DFT results

Q: What does r2SCAN+rVV10 give for C₁₀H₁₁NO₈Zn (P2₁)?
A: The elastic stiffness constant C46 is 2.6 GPa.

Task: estimate the r²SCAN result for ScZr₂Ni₄Ge₂Si₂ (Immm).
Answer: reflectivity at 450 nm 50 %, reflectivity at 550 nm 49 %, reflectivity at 633 nm 49 % and reflectivity at 650 nm 50 %

Task: estimate the r2SCAN+SOC result for Ag₂Zr(PO₄)₂ (P3̄).
Answer: spin splitting ΔEVB 0.00 meV, spin-splitting parameter α of the valence band 0.00 eV Å, SOC-induced conduction-band spin splitting 0.00 meV and CB spin-splitting coefficient α 0.00 eV Å

Q: What does r²SCAN give for intermetallic Y₆Mg₂₃ (Fm3̄m)?
A: The ΔEf is -0.1 eV per atom.

Q: What does r²SCAN give for the Mössbauer hyperfine parameters of 99Ru in intermetallic Sc₅RuIr₄ (P4/mmm)?
A: The Ru Mössbauer isomer shift with respect to ruthenium metal is -0.13 mm/s, the e²qQ for Ru is 0.18 mm/s, the principal component of the electric field gradient at the ruthenium site is 2.34 ×10²¹ V/m² and the quadrupole asymmetry parameter for ruthenium is 0.00.

Task: estimate the r2SCAN+U result for Rb₂BaFeO₄ (rubidium barium iron oxide) (I4̄).
Answer: computed minimum vertical gap between the valence and conduction bands 1.76 eV

Task: estimate the r2SCAN+rVV10 result for CsBiCdCl6 (P312).
Answer: principal component of the electric field gradient at the cesium site -4.13 ×10²¹ V/m², quadrupole asymmetry parameter for cesium 0.00, Cs quadrupolar coupling magnitude 0.342 MHz, highest-frequency Cs NQR line 0.073 MHz, principal component of the electric field gradient at the bismuth site 0.83 ×10²¹ V/m² and quadrupole asymmetry parameter for bismuth 0.00

Q: What does r²SCAN give for KCd₂GaO₄ (potassium cadmium gallium oxide) (I4̄2m)?
A: The energy spacing of the two uppermost valence bands is 0.29 eV.

Task: estimate the r²SCAN result for intermetallic RhPd₂Al₄ (Cmmm).
Answer: width of the hyperbolic region 0.00 eV and average interband ε₂ between 800 and 2500 nm 29

Q: What does r²SCAN give for intermetallic Mg₃ZrFe₈ (R3m)?
A: The resistivity–mean free path product along the worst axis is 17.1 ×10⁻¹⁶ Ω m² and the degree of transport spin polarisation is 70 %.

Task: estimate the r²SCAN result for intermetallic Sc₃Ni₈Sn (P3m1).
Answer: electron occupation of the 3d subshell per scandium atom 2.0, centre of gravity of the occupied Sc 3d states with respect to the Fermi energy -2.43 eV, electron occupation of the 3d subshell per nickel atom 8.9, centre of gravity of the occupied Ni 3d states with respect to the Fermi energy -2.05 eV, electron occupation of the 5s subshell per tin atom 1.4 and centre of gravity of the occupied Sn 5s states with respect to the Fermi energy -8.55 eV

Task: estimate the r2SCAN+rVV10 result for rocksalt EuSe.
Answer: wavelength of the reflectance dip 630 nm and reflectivity at the dip 15 %

Task: estimate the r²SCAN result for intermetallic La₆CoRuSn₂ (I4/mmm).
Answer: mean Bader charge on lanthanum atoms 1.13 e, mean Bader charge on cobalt atoms -1.34 e, mean Bader charge on ruthenium atoms -1.48 e and mean Bader charge on tin atoms -1.98 e

Q: What does r²SCAN give for intermetallic Er₂NiSn₆ (Cmmm)?
A: The colour parameter L* is 81, the CIE 1976 a* coordinate is 2, the CIE b* is 3 and the chroma in the CIE L*a*b* colour space is 4.

Task: estimate the r2SCAN+rVV10 result for Ca6SiBi2 (P-62m).
Answer: computed band gap including spin-orbit coupling 0.00 eV

Task: estimate the r²SCAN result for Na₂CrPuSe₄ (sodium chromium plutonium selenide) (P2/m).
Answer: D(EF) with spin-orbit interaction 0.16 per eV per atom